Calculated properties

The neutral P<sub>Cu</sub> defect in Zr<sub>4</sub>CuP (P4/mcc) (24-atom cell, from the pure elements) was studied in r2SCAN, where its E<sub>f</sub> equals -3.4 eV.
A neutral Zn interstitial in ScPtZn (Cmcm) (36-atom cell, from the pure elements) was studied in MACE-MPA-0 (machine-learned potential), where its E<sub>f</sub> equals 1.1 eV.
The neutral V<sub>Ba</sub> defect in BaPt<sub>2</sub>Sb<sub>2</sub> (C2/m) (40-atom cell, from the pure elements) was studied in r2SCAN, where its E<sub>f</sub> equals 3.9 eV.
The neutral Mg<sub>Y</sub> defect in MgY<sub>3</sub>N (Pm-3m) (40-atom cell, from the pure elements) was studied in HSE06 (remark: doubtful: it includes the strain energy of another functional's geometry), where its E<sub>f</sub> equals 0.9 eV.
Within HSE06, the neutral V<sub>B</sub> defect in bandylite (H<sub>4</sub>CuBO<sub>4</sub>Cl) (44-atom cell, from the pure elements) (remark: doubtful: it includes the strain energy of another functional's geometry) is found to have an E<sub>f</sub> of 12.3 eV.
The neutral Se<sub>S</sub> defect (site 4 of 5) in CdZn<sub>5</sub>S<sub>5</sub>Se (Cm) (36-atom cell, from the pure elements) was studied in r2SCAN, where its E<sub>f</sub> equals 0.2 eV.
A neutral S vacancy in HfZrCS (R3m) (28-atom cell, from the pure elements) was studied in r2SCAN+SOC (remark: doubtful: it includes the strain energy of another functional's geometry), where its E<sub>f</sub> equals 4.7 eV.
A neutral Rh vacancy (site 5 of 5) in Rh14CuAl (P4/mmm) (32-atom cell, from the pure elements) was studied in vdW-DF3-opt1 (remark: doubtful: it includes the strain energy of another functional's geometry), where its E<sub>f</sub> equals 1.9 eV.
The neutral V<sub>La</sub> defect in LaNi<sub>2</sub>O<sub>4</sub> (I4<sub>1</sub>/a) (28-atom cell, from the pure elements) was studied in r2SCAN (remark: doubtful), where its E<sub>f</sub> equals 10.5 eV.
The neutral V<sub>N</sub> defect (site 3 of 5) in ordered Hf<sub>0.6</sub>Zr<sub>0.4</sub>N (Cm) (30-atom cell, from the pure elements) was studied in r2SCAN+SOC (remark: doubtful: it includes the strain energy of another functional's geometry), where its E<sub>f</sub> equals 3.7 eV.
Within r2SCAN+SOC, the neutral V<sub>Te</sub> defect (next to 1 Cu and 2 Pt) in PtCuTe<sub>4</sub> (P2/m) (48-atom cell, from the pure elements) (remark: doubtful: it includes the strain energy of another functional's geometry) is found to have an E<sub>f</sub> of 1.1 eV.
The neutral V<sub>W</sub> defect (next to 3 S and 3 Se) in W<sub>2</sub>Mo<sub>3</sub>S<sub>6</sub>Se<sub>4</sub> (Cm) (30-atom cell, from the pure elements) was studied in HSE06+D3(BJ) (remark: doubtful: it includes the strain energy of another functional's geometry), where its E<sub>f</sub> equals 6.7 eV.
A neutral Ni-on-Ti antisite in Ti2NiZn5 (I4/mmm) (32-atom cell, from the pure elements) was studied in r2SCAN+rVV10, where its E<sub>f</sub> equals 0.1 eV.
Within PBEsol, the neutral N<sub>i</sub> defect in Sr<sub>3</sub>Ta<sub>4</sub>O<sub>12</sub> (Im-3) (38-atom cell, from the pure elements) (remark: doubtful) is found to have an E<sub>f</sub> of 1.7 eV.
Within r2SCAN, the neutral Ir<sub>Mo</sub> defect in MoIr<sub>2</sub>Co (I4/mmm) (32-atom cell, from the pure elements) is found to have an E<sub>f</sub> of 1.0 eV.
The neutral Si<sub>Au</sub> defect (site 4 of 4) in Ca<sub>3</sub>Au<sub>8</sub>Si<sub>3</sub> (P-1) (28-atom cell, from the pure elements) was studied in HSE06 (remark: doubtful: it includes the strain energy of another functional's geometry), where its E<sub>f</sub> equals 0.9 eV.
Within r2SCAN, a neutral Ga vacancy (site 7 of 8) in Mo8Ga40Ge (R-3) (49-atom cell, from the pure elements) is found to have an E<sub>f</sub> of 1.1 eV.
The neutral V<sub>Ba</sub> defect in BaZnCl<sub>4</sub> (Pbcn) (24-atom cell, from the pure elements) was studied in SOGGA (remark: doubtful: it includes the strain energy of another functional's geometry), where its E<sub>f</sub> equals 10.1 eV.
Within r2SCAN+SOC, a neutral In-on-Pt antisite (site 2 of 3) in La2Pt4InSi3 (P-4m2) (30-atom cell, from the pure elements) (remark: doubtful: it includes the strain energy of another functional's geometry) is found to have an E<sub>f</sub> of 1.6 eV.
Within r2SCAN+D3(BJ), the neutral La<sub>Nb</sub> defect in La<sub>2</sub>NbO<sub>5</sub> (I4/m) (32-atom cell, from the pure elements) is found to have an E<sub>f</sub> of 0.5 eV.
Within r2SCAN, the neutral V<sub>As</sub> defect in BaCuAs (P6<sub>3</sub>/mmc) (24-atom cell, from the pure elements) is found to have an E<sub>f</sub> of 3.8 eV.
Within BEEF-vdW, a neutral Mn vacancy in MnO2 (Pnnm) (24-atom cell, O-rich) (remark: doubtful: it includes the strain energy of another functional's geometry) is found to have an E<sub>f</sub> of 2.6 eV.
The neutral V<sub>Mn</sub> defect (site 4 of 4) in TiTa<sub>3</sub>Mn<sub>8</sub> (P3m1) (36-atom cell, from the pure elements) was studied in PET-OMat-S (machine-learned potential), where its E<sub>f</sub> equals 2.2 eV.
The neutral Pd<sub>Zn</sub> defect in BaPdZnAl (R3m) (32-atom cell, from the pure elements) was studied in optB88-vdW (remark: doubtful: it includes the strain energy of another functional's geometry), where its E<sub>f</sub> equals -0.6 eV.
The neutral O<sub>i</sub> defect in cubic uranium dioxide (24-atom cell, O-rich) was studied in PBEsol, where its E<sub>f</sub> equals -2.0 eV.
The neutral V<sub>Ni</sub> defect (site 1 of 4) in RhNi<sub>4</sub>CuAl<sub>6</sub> (Amm2) (24-atom cell, from the pure elements) was studied in r2SCAN, where its E<sub>f</sub> equals 1.3 eV.
Within HSE06, the neutral V<sub>Pd</sub> defect (next to 4 Fe and 8 Pd) in WFePd<sub>6</sub> (P4/mmm) (32-atom cell, from the pure elements) (remark: doubtful: it includes the strain energy of another functional's geometry) is found to have an E<sub>f</sub> of 0.1 eV.
A neutral Ir interstitial in SrIrIn2Ga2 (Pmma) (24-atom cell, from the pure elements) was studied in PBEsol, where its E<sub>f</sub> equals 0.7 eV.
A neutral N vacancy in Zr2GaN (R3m) (28-atom cell, from the pure elements) was studied in r2SCAN+D3(BJ), where its E<sub>f</sub> equals 4.9 eV.
A neutral Sn vacancy in La3PdSn3Ge2 (P31m) (27-atom cell, from the pure elements) was studied in GAM (remark: doubtful: it includes the strain energy of another functional's geometry), where its E<sub>f</sub> equals 2.2 eV.
Within HSE06, the neutral Ir<sub>Sc</sub> defect in Sc<sub>2</sub>IrBiO<sub>8</sub> (Cmmm) (24-atom cell, from the pure elements) (remark: not the ground state; doubtful: it includes the strain energy of another functional's geometry) is found to have an E<sub>f</sub> of 8.0 eV.
Within LDA, a neutral Ga interstitial in InGa5P4As2 (C222) (24-atom cell, from the pure elements) (remark: doubtful: it includes the strain energy of another functional's geometry) is found to have an E<sub>f</sub> of 2.9 eV.